First-principles data

Compound & Symmetry & System & Method & Remark & Result \\
\hline
Ti6AlSiC4 & P-6m2 & biaxial ε∥ = +3%, (0001) plane & DFT-PBE & doubtful: the average over energy may be far from the value at the Fermi level itself, and can even change the other way & mean density of states in a window of roughly ±0.4 eV centred on EF 0.323 states/eV per atom \\
KScSn2O6 & P4/mmm & under 8 GPa & DFT-PBEsol & - & a-axis lattice constant 3.915 Å; c-axis length 7.924 Å; theoretical density 5.709 g/cm³; ⟨dNN⟩ 2.119 Å; smallest first-neighbour distance of oxygen 1.978 Å; distance from O to its farthest first-shell neighbor 1.993 Å \\
Hg2SnS3 & P-3m1 & - & DFT-PBEsol & - & theoretical density 8.064 g/cm³; ⟨dNN⟩ 2.752 Å; a-axis lattice constant 3.935 Å; c-axis length 9.459 Å; average distance from the Hg site to its 6 nearest neighbors 2.760 Å \\
TaSTe & R3m & - & optB88-vdW & - & V/N 24 Å³/atom \\
tungsten disulfide & - & two-dimensional (2D) nanosheet & rev-vdW-DF2 & - & IP 5.9 eV \\
InSbAl2As4 & Pm & - & PET-MAD-S 1.6 (machine-learned potential) & - & bulk elastic modulus 50 GPa \\
SiGe & I-4m2 & +3% uniaxial strain along [110], other dimensions held & DFT-PBEsol & - & wavenumber of the lowest-lying optical phonon at the Brillouin zone centre (negative if imaginary) 80.53 cm^-1 \\
Sc2S2Se & I-4m2 & under 1.5 GPa & WC & - & V/N 23 Å³/atom \\
GeSb2Te4 & I-4m2 & at 0.5 GPa & MACE-MPA-0 (machine-learned potential) & - & V/N 32 Å³/atom \\
wurtzite aluminum antimonide & - & biaxial ε∥ = +0.5%, (0001) plane & SevenNet-l3i5 (machine-learned potential) & - & strain-induced change in total energy 0.374 meV/atom; average in-plane stress (tensile positive) 0.404 GPa \\
Sn3GeO8 & C2/m & -1.6% uniaxial strain along [010] & DFT-PBE & - & calculated minimum direct band gap 0.854 eV \\
ordered TaWGe0.5Si3.5 & Imm2 & - & r2SCAN+rVV10 & doubtful: it includes the strain energy of another functional's geometry & enthalpy of formation -0.3 eV per atom \\